Crystal, Symmetry, Case, Theory, Remark, Result
Dy2OS2, "P21/c, No. 14", Dy_{i} defect, r2SCAN with HSE06 band edges, further charges may be stable, luminescence band width at 300 K for capture of a hole by the defect with charge +2 0.36 eV
ScOCl, "Pmmn, No. 59", V_{O} defect, r2SCAN+rVV10 with HSE06 band edges, -, full width at half maximum of the emission band at 300 K for electron capture at charge +2 0.61 eV
CeMo2O8, "P-3m1, No. 164", -, r2SCAN+rVV10, -, area-normalized exfoliation energy 29.3 meV/Å²; energy of exfoliation 91 meV/atom; monolayer ionization energy 9.15 eV; electron affinity of the monolayer 6.80 eV
columbite-type ZnV2O6, -, "neutral Vac_{V} defect, V-rich", r2SCAN, -, formation enthalpy 12.0 eV
Mo0.5Nb0.5Pt, "Pmma, No. 51", chemically disordered alloy, r2SCAN, -, ⟨d_NN(Nb–Nb)⟩ 2.86 angstrom; mean Nb–Mo NN distance 2.79 angstrom; mean Nb–Pt NN distance 2.82 angstrom; ⟨d_NN(Mo–Mo)⟩ 2.76 angstrom; mean Mo–Pt NN distance 2.81 angstrom
RbHg3Cl7, "C2/m, No. 12", -, r2SCAN+rVV10, -, nearest-neighbour bond length d(Hg–Cl) 2.34 angstrom; nearest-neighbour bond length d(Rb–Cl) 3.20 angstrom
Sc4Ir3Zn, R-3m, "(0001) surface, ending in half a plane of Zn over Sc", r2SCAN, -, surface energy 1.5 J/m2
ordered zinc-blende In0.5Ga0.5As, -, "interstitial tungsten (W_{i}) diffusion, q = +2, unpaired electrons: 2", HSE06, "The search reached its limit of time before it had tried every likely hop, so a lower path is likelier than usual; If the spin changes on the way, to 4 unpaired electrons, the barrier in HSE06 could be as low as 0.90 eV", ΔE_m for migration in the (0 0 1) plane 1.05 eV
CaMgSi(100) surface, "Pnma, No. 62", "terminated by Ca over Mg, from the bulk band edges", r2SCAN, -, EA 1.9 eV
SrCu2O2, "I41/amd, No. 141", "neutral V_{O} defect, O-rich", r2SCAN, -, unrelaxed defect formation energy 4.75 eV; change in total magnetization 0.0 μB
BaAu2S2(001) surface, "I41/amd, No. 141", terminated by a half layer of Au over BaS2, r2SCAN+rVV10, -, surface energy 0.7 J/m2
scheelite-type ScVO4(112) surface, "I41/a, No. 88", terminated by O over 2 O, r2SCAN, -, surface energy 0.9 J/m2
ZrRhGe(101) surface, "Pnma, No. 62", terminated by Ge over Zr, r2SCAN, -, "surface relaxation Δz of the outer Ge atoms (relative to the slab center, outward positive) 0.07 angstrom"
Ba2WO5, "Pnma, No. 62", "V_{Ba} defect, site 4c at 0.02 0.25 0.21, in the growth that favours it most", r2SCAN with HSE06 band edges, further charges may be stable, "formation energy (charge +2, Fermi level at VBM) 1.42 eV; formation energy (charge 0, Fermi level at VBM) 3.26 eV; formation energy (charge -1, Fermi level at VBM) 4.38 eV; formation energy (charge -2, Fermi level at VBM) 5.38 eV"
rutile TiO2, -, "interstitial boron (B_{i}) diffusion, q = +3", RPA+ on r2SCAN's orbitals, this method missed its lab check, E_m along [0 0 1] 0.71 eV
SrMgF4(010) surface, "Cmc21, No. 36", "terminated by F over SrF, from the bulk band edges", r2SCAN, -, EA 1.1 eV
PtSe2, "R-3m, No. 166", "platinum–selenium anti-site defect pair, charge: 0", r2SCAN+rVV10, -, formation energy of a pair of neighbouring anti-site defects 2.83 eV
ilmenite-type LiNbO3, "R-3, No. 148", "H_{i} defect, in the growth that favours it most", r2SCAN with HSE06 band edges, further charges may be stable, "formation energy (charge +1, Fermi level at VBM) -2.59 eV; formation energy (charge -1, Fermi level at VBM) 5.56 eV"
YB(100) surface, "Pnma, No. 62", terminated by Y over Y and 2 B, r2SCAN, -, WF 2.8 eV
bixbyite In2O3, -, Hf_{In}-V_{O} associate, HSE06, -, "association energy (Hf_{In}⁺¹ + V_{O}⁺² -> (Hf_{In}–V_{O})⁺³, positive = bound) -1.02 eV; association energy (Hf_{In}⁺¹ + V_{O}⁺¹ -> (Hf_{In}–V_{O})⁺², positive = bound) -0.82 eV; association energy (Hf_{In}⁺¹ + V_{O}⁺¹ + e⁻ -> (Hf_{In}–V_{O})⁺¹, positive = bound) -0.59 eV"
Sr2Au3Ga5, "Ibam, No. 72", -, r2SCAN, -, theoretical band gap 0.0 eV
NiCu3(001) surface, "Pmmm, No. 47", terminated by a half layer of Cu over Cu and Ni, r2SCAN, -, WF 4.3 eV
Sr4Hf3SnO12, P-1, "Sr vacancy, site 2i at 0.5 0.03 0.25", DD-RSH-CAM, -, (+3/+2) defect level above the top of the valence band 0.96 eV; (+3/+2) defect level below the bottom of the conduction band 6.31 eV; (-1/-2) defect level above the top of the valence band 2.05 eV; (-1/-2) defect level below the bottom of the conduction band 5.22 eV
cubic Laves phase GdIr2(110) surface, -, terminated by a half layer of Ir over GdIr, r2SCAN, -, WF 4.1 eV